DFT results

Within PET-MAD-S 1.6+D3(BJ) (machine-learned potential), hexagonal Al4B4N4SbAs3 (P-6m2, hexagonal) is found to have a formation energy per atom of -0.19 eV atom⁻¹. Te-site Br in cubic indium(II) telluride (Fm-3m, cubic) (substitution level 1/16) was studied in DFT (PBE), where its ΔE_sub equals -0.42 eV. A film with its surfaces parallel to the (110) planes of indium monoarsenide (thickness ~9 Å, P replacing the outermost As atoms) was studied in WC, where its ionization potential (IP) equals 5.07 eV. Within DFT-LDA, rhombohedral AlInS3(11-20) surface (R3c, rhombohedral) (9.5 Å slab) is found to have an electron affinity (EA) of 5.02 eV. tetragonal CuNaSe(100) surface (P4/nmm, tetragonal) (4.0 Å slab) was studied in DFT (PBEsol), where its surface energy σ equals 0.44 J/m^2. monoclinic ScInO3(100) surface (C2/m, monoclinic) (11.6 Å slab) was studied in vdW-DF-C09 (remark: doubtful: it includes the strain energy of another functional's geometry), where its surface energy σ equals 1.34 J/m^2. rhombohedral Zn2CuIrLu4(10-10) surface (R-3m, rhombohedral) (6.9 Å slab) was studied in r²SCAN+D3(BJ), where its DOS within ~0.2 eV of EF equals 0.569 states/eV per atom. trigonal Al3As2Sb (P3m1, trigonal) was studied in PET-OMat-S (machine-learned potential), where its formation energy per atom equals -0.34 eV atom⁻¹. rhombohedral Ta2CAl (R-3m, rhombohedral) was studied in MS2 (remark: doubtful: it includes the strain energy of another functional's geometry), where its formation energy per atom equals -0.41 eV atom⁻¹. Within PBE+D3(BJ), an ultrathin sheet of rhombohedral Ge2RhVTe6 (R3, rhombohedral) (2-layer) is found to have a vacuum work function of 4.83 eV. The (100) surface of Ag2ZnSiSe4 (I-4) (12.0 Å film) was studied in DFT (PBE), where its avg. NN distance rNN equals 2.382 Å, its film thickness t from the outermost nuclear positions equals 12.40 Å and its shortest nearest-neighbor distance equals 2.214 Å. monoclinic AlIn6(100) surface (C2/m, monoclinic) (5.8 Å slab) was studied in rev-vdW-DF2, where its vacuum work function equals 4.12 eV.